Computed values

According to r²SCAN+D3(BJ), the (100) surface of CaAlSi in I41md (12.6 Å film) has an electronic DOS in a window of about ±0.2 eV centered on the Fermi energy of 0.368 states/eV per atom.
At the vdW-DF-cx level, TaWSi(010) surface in No. 46 (12.0 Å thick film) shows an electronic DOS in a window of about ±0.2 eV centered on the Fermi energy of 0.723 states/eV per atom.
At the r²SCAN+SOC level, V₂Ru₂Ga in No. 63 shows an electronic DOS in a window of about ±0.2 eV centered on the Fermi energy of 0.443 states/eV per atom.
At the HSE06 hybrid DFT level, Mn₆Ge₂P(101̄0) surface in No. 189 (21.9 Å thick film) shows an electronic DOS in a window of about ±0.2 eV centered on the Fermi energy of 0.416 states/eV per atom, a spin polarisation of the electronic states near the Fermi level of -21.56 % and a largest single-site spin moment (m_max) of 4.018 μ_B.
At the DFT (PBEsol) level, Ba2CuO3 in Immm shows an electronic DOS in a window of about ±0.2 eV centered on the Fermi energy of 0.115 states/eV per atom.
At the WC level, a film with its surfaces parallel to the (101̄1) planes of Pt₂B (approximately 10 Å thick, with Au on the outermost Pt sites) shows an electronic DOS in a window of about ±0.2 eV centered on the Fermi energy of 0.291 states/eV per atom.
According to DFT-LDA, Sc₃Ir₂Cu(110) surface in No. 123 (8.9 Å thick film) has an electronic DOS in a window of about ±0.2 eV centered on the Fermi energy of 0.667 states/eV per atom.
According to r²SCAN+rVV10, Pd₃Ni₃Ge₂Si(101̄0) surface in No. 189 (21.5 Å thick film) has an electronic DOS in a window of about ±0.2 eV centered on the Fermi energy of 0.304 states/eV per atom.
According to rev-vdW-DF2, LaPtGe₂(001) surface in No. 63 (8.8 Å thick film) has an electronic DOS in a window of about ±0.2 eV centered on the Fermi energy of 0.490 states/eV per atom.
According to AM05, a film with its surfaces parallel to the (100) planes of ScAgGa (film thickness ca. 9 Å, Miller–Bravais indices {11-20} in the underlying hexagonal lattice) has an electronic DOS in a window of about ±0.2 eV centered on the Fermi energy of 0.727 states/eV per atom.
According to BEEF-vdW, La₂Pt₆Zn in No. 164 has an electronic DOS in a window of about ±0.2 eV centered on the Fermi energy of 0.342 states/eV per atom.
At the BEEF-vdW level, NbPtCu(112̄0) surface in No. 187 (6.5 Å thick film) shows an electronic DOS in a window of about ±0.2 eV centered on the Fermi energy of 0.862 states/eV per atom.
At the SCAN+rVV10 level, ZrIrSi(100) surface in No. 62 (9.8 Å thick film) shows an electronic DOS in a window of about ±0.2 eV centered on the Fermi energy of 0.481 states/eV per atom.
According to TASK, a film with its surfaces parallel to the (110) planes of ZrPd₂In (approximately 7 Å thick, with Pb on the outermost In sites) (remark: doubtful) has an electronic DOS in a window of about ±0.2 eV centered on the Fermi energy of 0.461 states/eV per atom.
According to r2SCAN meta-GGA, Pd₄Au₃Sn₂(001) surface in No. 12 (8.4 Å thick film) has an electronic DOS in a window of about ±0.2 eV centered on the Fermi energy of 0.440 states/eV per atom.
At the rev-vdW-DF2 level, a film with its surfaces parallel to the (110) planes of TiNb (ca. 10 Å thick) shows an electronic DOS in a window of about ±0.2 eV centered on the Fermi energy of 1.594 states/eV per atom.